At the PET-MAD, harmonic, on a structure that the potential relaxed and DFT didn't level, ScRu₃Au [No. 14] shows a lowest zone-center optical phonon frequency (MLIP, imaginary shown as negative) of 13 cm^-1, an ω_max(Γ) (MLIP, no LO-TO splitting) of 313 cm^-1, a MLIP-predicted frequency of the softest cell-doubling mode (negative for an unstable mode) of 6 cm^-1, a MLIP minimum phonon frequency ω_min (negative if imaginary, otherwise 0) of 0 cm^-1, a highest phonon frequency from a machine-learned interatomic potential of 313 cm^-1 and a MLIP-predicted mean phonon wavenumber of 165 cm^-1. At the a learned potential, harmonic, on a structure that the potential relaxed and DFT didn't level, K₆MgSi₈ [No. 205] shows a lowest zone-center optical phonon frequency (MLIP, imaginary shown as negative) of 24 cm^-1, an ω_max(Γ) (MLIP, no LO-TO splitting) of 489 cm^-1, a MLIP-predicted frequency of the softest cell-doubling mode (negative for an unstable mode) of 23 cm^-1, a MLIP minimum phonon frequency ω_min (negative if imaginary, otherwise 0) of 0 cm^-1, a highest phonon frequency from a machine-learned interatomic potential of 489 cm^-1 and a MLIP-predicted mean phonon wavenumber of 180 cm^-1. According to PET-MAD, harmonic, on a structure that the potential relaxed and DFT didn't, LaGaO2 [P21] has a lowest zone-center optical phonon frequency (MLIP, imaginary shown as negative) of 21 cm^-1, an ω_max(Γ) (MLIP, no LO-TO splitting) of 624 cm^-1, a MLIP-predicted frequency of the softest cell-doubling mode (negative for an unstable mode) of -25 cm^-1, a MLIP minimum phonon frequency ω_min (negative if imaginary, otherwise 0) of -25 cm^-1 and a highest phonon frequency from a machine-learned interatomic potential of 633 cm^-1. At the PET-MAD, harmonic, on a structure that the potential relaxed and DFT didn't level, TiMo₄Ga₂ [No. 25] shows a lowest zone-center optical phonon frequency (MLIP, imaginary shown as negative) of 24 cm^-1, an ω_max(Γ) (MLIP, no LO-TO splitting) of 313 cm^-1, a MLIP-predicted frequency of the softest cell-doubling mode (negative for an unstable mode) of 12 cm^-1, a MLIP minimum phonon frequency ω_min (negative if imaginary, otherwise 0) of 0 cm^-1, a highest phonon frequency from a machine-learned interatomic potential of 313 cm^-1 and a MLIP-predicted mean phonon wavenumber of 185 cm^-1. According to PET-MAD, harmonic, on a structure that the potential relaxed and DFT didn't, RuSnSi2As5 [Pca21] has a lowest zone-center optical phonon frequency (MLIP, imaginary shown as negative) of 21 cm^-1, an ω_max(Γ) (MLIP, no LO-TO splitting) of 431 cm^-1, a MLIP-predicted frequency of the softest cell-doubling mode (negative for an unstable mode) of 10 cm^-1, a MLIP minimum phonon frequency ω_min (negative if imaginary, otherwise 0) of 0 cm^-1, a highest phonon frequency from a machine-learned interatomic potential of 431 cm^-1 and a MLIP-predicted mean phonon wavenumber of 204 cm^-1. At the a learned potential, harmonic, on a structure that the potential relaxed and DFT didn't level, CsClO₄ [No. 216] shows a lowest zone-center optical phonon frequency (MLIP, imaginary shown as negative) of 64 cm^-1, an ω_max(Γ) (MLIP, no LO-TO splitting) of 1116 cm^-1, a MLIP-predicted frequency of the softest cell-doubling mode (negative for an unstable mode) of 35 cm^-1, a MLIP minimum phonon frequency ω_min (negative if imaginary, otherwise 0) of 0 cm^-1, a highest phonon frequency from a machine-learned interatomic potential of 1169 cm^-1 and a MLIP-predicted mean phonon wavenumber of 436 cm^-1. At the PET-MAD, harmonic, on a structure that the potential relaxed and DFT didn't level, Y2ZnGeO6 [Pca21] shows a lowest zone-center optical phonon frequency (MLIP, imaginary shown as negative) of 78 cm^-1, an ω_max(Γ) (MLIP, no LO-TO splitting) of 732 cm^-1, a MLIP-predicted frequency of the softest cell-doubling mode (negative for an unstable mode) of 55 cm^-1, a MLIP minimum phonon frequency ω_min (negative if imaginary, otherwise 0) of 0 cm^-1, a highest phonon frequency from a machine-learned interatomic potential of 745 cm^-1 and a MLIP-predicted mean phonon wavenumber of 347 cm^-1. According to PET-MAD, harmonic, on a structure that the potential relaxed and DFT didn't, YBiO [No. 129] has a lowest zone-center optical phonon frequency (MLIP, imaginary shown as negative) of 31 cm^-1, an ω_max(Γ) (MLIP, no LO-TO splitting) of 430 cm^-1, a MLIP-predicted frequency of the softest cell-doubling mode (negative for an unstable mode) of 17 cm^-1, a MLIP minimum phonon frequency ω_min (negative if imaginary, otherwise 0) of 0 cm^-1, a highest phonon frequency from a machine-learned interatomic potential of 514 cm^-1 and a MLIP-predicted mean phonon wavenumber of 201 cm^-1. According to PET-MAD, harmonic, on a structure that the potential relaxed and DFT didn't, Ca3CSe [Cm] has a lowest zone-center optical phonon frequency (MLIP, imaginary shown as negative) of -2 cm^-1, an ω_max(Γ) (MLIP, no LO-TO splitting) of 1737 cm^-1, a MLIP-predicted frequency of the softest cell-doubling mode (negative for an unstable mode) of -3 cm^-1 and a highest phonon frequency from a machine-learned interatomic potential of 1737 cm^-1. At the PET-MAD, harmonic, on a structure that the potential relaxed and DFT didn't level, Ag₂IrWO₆ [No. 2] shows a lowest zone-center optical phonon frequency (MLIP, imaginary shown as negative) of 10 cm^-1, an ω_max(Γ) (MLIP, no LO-TO splitting) of 954 cm^-1, a MLIP-predicted frequency of the softest cell-doubling mode (negative for an unstable mode) of 6 cm^-1, a MLIP minimum phonon frequency ω_min (negative if imaginary, otherwise 0) of 0 cm^-1, a highest phonon frequency from a machine-learned interatomic potential of 956 cm^-1 and a MLIP-predicted mean phonon wavenumber of 323 cm^-1. At the PET-OMat, harmonic, on a structure that the potential relaxed and DFT didn't level, PrEuTiO₄ [No. 9] shows a lowest zone-center optical phonon frequency (MLIP, imaginary shown as negative) of 56 cm^-1, an ω_max(Γ) (MLIP, no LO-TO splitting) of 596 cm^-1, a MLIP-predicted frequency of the softest cell-doubling mode (negative for an unstable mode) of 36 cm^-1, a MLIP minimum phonon frequency ω_min (negative if imaginary, otherwise 0) of 0 cm^-1, a highest phonon frequency from a machine-learned interatomic potential of 596 cm^-1 and a MLIP-predicted mean phonon wavenumber of 264 cm^-1. At the PET-MAD, harmonic, on a structure that the potential relaxed and DFT didn't level, TiTeF₈ [No. 14] shows a lowest zone-center optical phonon frequency (MLIP, imaginary shown as negative) of 25 cm^-1, an ω_max(Γ) (MLIP, no LO-TO splitting) of 738 cm^-1, a MLIP-predicted frequency of the softest cell-doubling mode (negative for an unstable mode) of 18 cm^-1 and a highest phonon frequency from a machine-learned interatomic potential of 740 cm^-1. At the PET-MAD, harmonic, on a structure that the potential relaxed and DFT didn't level, ZrZnBi₂ [No. 10] shows a lowest zone-center optical phonon frequency (MLIP, imaginary shown as negative) of 5 cm^-1, an ω_max(Γ) (MLIP, no LO-TO splitting) of 237 cm^-1, a MLIP-predicted frequency of the softest cell-doubling mode (negative for an unstable mode) of -36 cm^-1, a MLIP minimum phonon frequency ω_min (negative if imaginary, otherwise 0) of -36 cm^-1 and a highest phonon frequency from a machine-learned interatomic potential of 241 cm^-1. According to PET-OMat, harmonic, on a structure that the potential relaxed and DFT didn't, Ti₅Ge [No. 11] has a lowest zone-center optical phonon frequency (MLIP, imaginary shown as negative) of 40 cm^-1, an ω_max(Γ) (MLIP, no LO-TO splitting) of 276 cm^-1, a MLIP-predicted frequency of the softest cell-doubling mode (negative for an unstable mode) of 14 cm^-1, a MLIP minimum phonon frequency ω_min (negative if imaginary, otherwise 0) of 0 cm^-1, a highest phonon frequency from a machine-learned interatomic potential of 276 cm^-1 and a MLIP-predicted mean phonon wavenumber of 177 cm^-1. At the PET-MAD, harmonic, on a structure that the potential relaxed and DFT didn't level, TiTaN₃ [No. 12] shows a lowest zone-center optical phonon frequency (MLIP, imaginary shown as negative) of 89 cm^-1, an ω_max(Γ) (MLIP, no LO-TO splitting) of 875 cm^-1, a MLIP-predicted frequency of the softest cell-doubling mode (negative for an unstable mode) of 37 cm^-1, a MLIP minimum phonon frequency ω_min (negative if imaginary, otherwise 0) of 0 cm^-1, a highest phonon frequency from a machine-learned interatomic potential of 905 cm^-1 and a MLIP-predicted mean phonon wavenumber of 404 cm^-1. At the PET-MAD, harmonic, on a structure that the potential relaxed and DFT didn't level, CaB₂TeO₆ [No. 14] shows a lowest zone-center optical phonon frequency (MLIP, imaginary shown as negative) of 52 cm^-1, an ω_max(Γ) (MLIP, no LO-TO splitting) of 1399 cm^-1, a MLIP-predicted frequency of the softest cell-doubling mode (negative for an unstable mode) of 30 cm^-1, a MLIP minimum phonon frequency ω_min (negative if imaginary, otherwise 0) of 0 cm^-1, a highest phonon frequency from a machine-learned interatomic potential of 1401 cm^-1 and a MLIP-predicted mean phonon wavenumber of 507 cm^-1.